Hf6CrGa2 (P-62m) by r2SCAN -> quadrupole coupling size (Ga) 37.9 MHz, highest NQR line (Ga) 18.9 MHz
CsTiSe3 (P-1) by r²SCAN+rVV10 -> nearest neighbours (Ti–Se) 2.40 Å, nearest neighbours (Se–Se) 2.43 Å, nearest neighbours (Cs–Se) 3.59 Å
Y2CoPtO6 (P2_1/c) by r²SCAN+U -> mean spins with what they induce (Co) 3 μB
Rh5AuIn4 (P4/mmm) by r2SCAN -> mean Bader basin volume (Rh) 17.3 Å³, mean Bader basin volume (Au) 17.8 Å³, mean Bader basin volume (In) 14.7 Å³
HfSnF6 (P2/c) by r²SCAN+rVV10 -> elastic constant (C11) 99.5 GPa, elastic constant (C12) 29.1 GPa, elastic constant (C13) 61.4 GPa, elastic constant (C22) 42.5 GPa, elastic constant (C23) 30.9 GPa, elastic constant (C33) 177 GPa
Ag2CdO4 (I4_1/amd) by r2SCAN -> nearest neighbours (Ag–O) 2.01 Å, nearest neighbours (Cd–O) 2.19 Å
Ce2O2IBr (P4mm) by r²SCAN+U -> energy of formation -3.19 eV per atom
CaAu6Ga3 (P1) by r2SCAN -> volume 20.2 Å³ per atom
YSc2RhAl3Si2 (Amm2) by r2SCAN -> interband ε2 (0.5 eV) 23, interband ε2 (0.75 eV) 10, interband ε2 (1 eV) 19, interband ε2 (1.25 eV) 22, interband ε2 (1.5 eV) 22, interband ε2 (2 eV) 20
RbMg4BiSb2 (P4/mmm) by HSE06 -> calculated least direct gap 1.56 eV, calculated band gap with spin-orbit coupling 0.81 eV, calculated least direct gap with spin-orbit coupling 1.28 eV
CsRbTiSe2S (C2/m) by r²SCAN+rVV10 -> energy above hull 32 meV/atom, cohesive energy 4.02 eV/atom, density 3.66 g/cm³
Cu13Au2 (P-1) by r2SCAN -> resistivity times mean free path along worst axis 10.1 ×10⁻¹⁶ Ω m²
RuPdPt14 (P4/mmm) by r2SCAN -> energy of formation -0.01 eV per atom
Li4AgCrCl8 (Cmmm) by r²SCAN+U -> energy of formation -1.66 eV per atom
AgFeF5 (C2/c) by r²SCAN+U -> Curie temperature 177 K, mean field temperature 409 K, Curie Weiss temperature -295 K, magnon bandwidth 257 meV, spin wave stiffness 87 meV Å², exchange stiffness 1.4 pJ/m
C20H14Cl2N2 (P-1) by r²SCAN+rVV10 -> electrons per atom (filled shells, Cl 3p) 5.1, band centre from the valence band top (filled shells, Cl 3p) -3.18 eV
Sc6Mg2O (Fm-3m) by r2SCAN -> states at the Fermi level 0.81 per eV per atom
BaMn2Si2O7 (C2/c) by r²SCAN+U -> shear modulus 32.8 GPa, Young's modulus 84.6 GPa, Poisson ratio 0.29, density 4.15 g/cm³, hydrostatic bulk modulus 65.3 GPa, universal anisotropy index 0.43
RbCaPuBr6 (P-31c) by r²SCAN+U -> site moments (Pu) 4.81 μB
Ba3Ta2S8 (P2/m) by r²SCAN+rVV10 -> distance to the next valence band 0.06 eV
MgMo4Ir5 (P4/mmm) by r2SCAN -> plasma frequency 6.40 eV, rms Fermi velocity 6.77 ×10⁵ m/s, resistivity times mean free path 8.48 ×10⁻¹⁶ Ω m², lowest plasma frequency 4.83 eV, highest plasma frequency 7.06 eV, resistivity times mean free path along best axis 7.04 ×10⁻¹⁶ Ω m²
γ-Li2BeSiO4 by r2SCAN -> distance to the next valence band 0.53 eV
IrO2F (Cc) by r2SCAN -> mean Bader basin volume (Ir) 11.3 Å³, mean Bader basin volume (O) 11.7 Å³, mean Bader basin volume (F) 11.3 Å³
Ti4CuAu (P4/mmm) by r2SCAN -> electrons per atom (filled shells, Ti 3d) 2.9, band centre from the Fermi level (filled shells, Ti 3d) -1.43 eV, electrons per atom (filled shells, Cu 3d) 9.7, band centre from the Fermi level (filled shells, Cu 3d) -3.52 eV, electrons per atom (filled shells, Au 5d) 9.6, band centre from the Fermi level (filled shells, Au 5d) -5.36 eV
C6H10INO2 (P-1) by r²SCAN+rVV10 -> energy of formation -0.32 eV per atom
C10H15CaNO9P2 (P-1) by r²SCAN+rVV10 -> electron mass (at 4° from b) 2.1 m_e, electron mass (at 8° from the normal to the bc plane) 15 m_e
Zr3Ga (Pm-3n) by r2SCAN -> states at the Fermi level per eV per atom of its element (Zr 4d) 1.09, states at the Fermi level per eV per atom of its element (Ga 4s) 0.036, states at the Fermi level per eV per atom of its element (Ga 4p) 0.32
LaCu2ScO2Se2 (P4mm) by r2SCAN -> density 6.30 g/cm³
RbTlPu2Cl8 (P2/m) by r²SCAN+rVV10 -> net moment 0.00 μB per atom
NaAuUSe3 (Cmcm) by r²SCAN+rVV10 -> nearest neighbours (Au–Se) 2.55 Å, nearest neighbours (U–Se) 2.87 Å, nearest neighbours (Na–Se) 3.11 Å
Ag4Au3Ga (Immm) by r2SCAN -> volume 17.3 Å³ per atom
PbMgBr4 (P2/m) by r²SCAN+rVV10 -> mean Bader basin volume (Pb) 25.1 Å³, mean Bader basin volume (Mg) 6.1 Å³, mean Bader basin volume (Br) 38.1 Å³